MgHg4STe4 (space group Imm2) (-3% uniaxial strain along [001], other dimensions held) was studied in HISS, where its calculated band gap equals 0.74 eV.
ordered Cd₀.₂₅Zn₀.₇₅WO₄ (space group P2) (+1% (100) biaxial strain) was studied in r²SCAN, where its energy relative to the unstrained cell equals 1.405 meV/atom and its mean in-plane stress, positive in tension equals 1.899 GPa.
Within r²SCAN, ordered Ga₀.₃₇₅Al₀.₆₂₅As (space group R3m) is found to have a density of 4.287 g/cm³, a mean distance to the nearest neighbour of 2.456 Å, a lattice constant a of 4.013 Å, a lattice constant c of 78.61 Å and a mean distance from the As site to its 4 nearest neighbours of 2.457 Å.
Within LDA, WMn2Pt (space group P4/mmm) is found to have a density of states within about 0.2 eV of the Fermi level of 0.926 states/eV per atom, a mean Fermi velocity of 3.429 10⁵ m/s, a spin polarisation near the Fermi level of -12.14 % and a largest spin moment on one atom of 0.793 μB.